* Ca3AlGe2 (Pnma, no. 62): DFT (r2SCAN) average Bader volume of Ca 16.0 Å^3, average Bader volume of Al 19.7 Å^3, average Bader volume of Ge 44.0 Å^3
* Rb2Zn3GeP4 (C222, no. 21): DFT (r2SCAN) average Bader volume of Rb 27.5 Å^3, average Bader volume of Zn 13.7 Å^3, average Bader volume of Ge 15.3 Å^3, average Bader volume of P 29.7 Å^3
* Nb2Se3 (P21/m, no. 11): r²SCAN+rVV10 average Bader volume of Nb 14.7 Å^3, average Bader volume of Se 26.8 Å^3
* Ti4MoIr5 (P4/mmm, no. 123): DFT (r2SCAN) average Bader volume of Ti 8.9 Å^3, average Bader volume of Mo 13.2 Å^3, average Bader volume of Ir 19.9 Å^3
* AgCrOF4 (P-1, no. 2): r²SCAN+U average Bader volume of Ag 16.1 Å^3, average Bader volume of Cr 6.6 Å^3, average Bader volume of O 13.3 Å^3, average Bader volume of F 13.4 Å^3
* Sc3FeZn2 (P4/mmm, no. 123): DFT (r2SCAN) average Bader volume of Sc 12.0 Å^3, average Bader volume of Fe 23.0 Å^3, average Bader volume of Zn 24.1 Å^3
* Y4CON2 (I4/mmm, no. 139): DFT (r2SCAN) average Bader volume of Y 13.3 Å^3, average Bader volume of C 18.6 Å^3, average Bader volume of O 14.3 Å^3, average Bader volume of N 16.7 Å^3
* morinite (NaCa2Al2(PO4)2(OH)F4·2H2O): DFT (r2SCAN) average Bader volume of Na 8.2 Å^3, average Bader volume of Ca 11.6 Å^3, average Bader volume of Al 3.1 Å^3, average Bader volume of H 1.4 Å^3, average Bader volume of P 2.8 Å^3, average Bader volume of O 14.7 Å^3
* C19H14O2 (P-1, no. 2): r²SCAN+rVV10 average Bader volume of C 10.6 Å^3, average Bader volume of H 6.2 Å^3, average Bader volume of O 14.7 Å^3
* RaCaBr4 (P2/c): r²SCAN+rVV10 average Bader volume of Ra 31.3 Å^3, average Bader volume of Ca 14.3 Å^3, average Bader volume of Br 41.9 Å^3
* ordered Cs0.5Rb0.5CdF3 (P4/mmm, no. 123): DFT (r2SCAN) average Bader volume of Cs 31.7 Å^3, average Bader volume of Rb 25.5 Å^3, average Bader volume of Cd 13.8 Å^3, average Bader volume of F 15.1 Å^3
* C4H7InO5 (Cmcm, no. 63): r²SCAN+rVV10 average Bader volume of In 11.5 Å^3, average Bader volume of H 5.9 Å^3, average Bader volume of C 7.5 Å^3, average Bader volume of O 16.9 Å^3
* BaLaAg10 (Pmmm, no. 47): DFT (r2SCAN) average Bader volume of Ba 27.2 Å^3, average Bader volume of La 24.5 Å^3, average Bader volume of Ag 21.2 Å^3
* CaGdO2 (R-3m, no. 166): DFT (r2SCAN) average Bader volume of Ca 11.7 Å^3, average Bader volume of Gd 16.6 Å^3, average Bader volume of O 14.1 Å^3
* TaB3 (C2/m, no. 12): DFT (r2SCAN) average Bader volume of Ta 11.4 Å^3, average Bader volume of B 7.6 Å^3
* AuBrF2 (Pnna, no. 52): r²SCAN+rVV10 average Bader volume of Au 18.5 Å^3, average Bader volume of Br 26.1 Å^3, average Bader volume of F 14.9 Å^3
* Na4NiRhO6 (C2): r²SCAN+U average Bader volume of Na 7.5 Å^3, average Bader volume of Ni 8.3 Å^3, average Bader volume of Rh 10.5 Å^3, average Bader volume of O 13.4 Å^3
* YTiS3 (Pnma, no. 62): DFT (r2SCAN) average Bader volume of Y 14.3 Å^3, average Bader volume of Ti 9.6 Å^3, average Bader volume of S 25.1 Å^3
* Ca2MgRh4As3 (P-4m2, no. 115): DFT (r2SCAN) average Bader volume of Ca 13.2 Å^3, average Bader volume of Mg 5.8 Å^3, average Bader volume of Rh 21.5 Å^3, average Bader volume of As 20.0 Å^3
* Zn9In3Ga2 (Immm, no. 71): DFT (r2SCAN) average Bader volume of Zn 16.4 Å^3, average Bader volume of In 21.7 Å^3, average Bader volume of Ga 18.0 Å^3
* Mg6Ni5Cu (Cmmm, no. 65): DFT (r2SCAN) average Bader volume of Mg 5.4 Å^3, average Bader volume of Ni 22.6 Å^3, average Bader volume of Cu 22.0 Å^3
* HgZn2In2Cl6 (P-1, no. 2): r²SCAN+rVV10 average Bader volume of Hg 37.6 Å^3, average Bader volume of Zn 12.1 Å^3, average Bader volume of In 27.4 Å^3, average Bader volume of Cl 29.3 Å^3
* ordered Ba0.5Ca0.5Zn (Pmc21, no. 26): DFT (r2SCAN) average Bader volume of Ba 34.6 Å^3, average Bader volume of Ca 20.0 Å^3, average Bader volume of Zn 37.1 Å^3
* C30H28Cl2N4O2Pt (P-1): r²SCAN+rVV10 average Bader volume of N 10.8 Å^3, average Bader volume of H 6.6 Å^3, average Bader volume of Pt 20.5 Å^3, average Bader volume of C 10.3 Å^3, average Bader volume of O 13.1 Å^3, average Bader volume of Cl 31.6 Å^3